* Zn_2 on W(110)-(2×1)-O (0.5 ML, threefold hollow sites), lowest flat-lying form: r²SCAN+rVV10 closest Zn···Zn contact within the cluster 2.61 angstrom, d$_{min}$(O_surf) 2.65 angstrom, net Bader charge of the cluster 0.28 e, sum of the Hirshfeld spin moments of the cluster atoms 0.0 μ_B, adhesion energy of the cluster to the support, without cluster relaxation energy (positive = attractive) 2.61 eV
* graphene with an adsorbed Zn_4 cluster, lowest heaped or upright form: r²SCAN+rVV10 closest Zn···Zn contact within the cluster 2.58 angstrom, d$_{min}$(C_surf) 3.64 angstrom, net Bader charge of the cluster 0.05 e, sum of the Hirshfeld spin moments of the cluster atoms 0.0 μ_B, adhesion energy of the cluster to the support, without cluster relaxation energy (positive = attractive) 0.42 eV
* a 5-atom Zn cluster on TiN(111), with a full layer of O in the places of the next N, lowest flat-lying form: r²SCAN+rVV10 (remark: an idealized termination) closest Zn···Zn contact within the cluster 2.46 angstrom, d$_{min}$(O_surf) 2.08 angstrom, net Bader charge of the cluster 1.72 e, sum of the Hirshfeld spin moments of the cluster atoms 0.0 μ_B, adhesion energy of the cluster to the support, without cluster relaxation energy (positive = attractive) 4.59 eV
* a 2-atom Zn cluster on α-cristobalite SiO2(101) with 4.9 F per nm², lowest flat-lying form: r²SCAN+rVV10 closest Zn···Zn contact within the cluster 2.93 angstrom, d$_{min}$(F_surf) 3.49 angstrom, net Bader charge of the cluster 0.08 e, sum of the Hirshfeld spin moments of the cluster atoms 0.0 μ_B, adhesion energy of the cluster to the support, without cluster relaxation energy (positive = attractive) 0.27 eV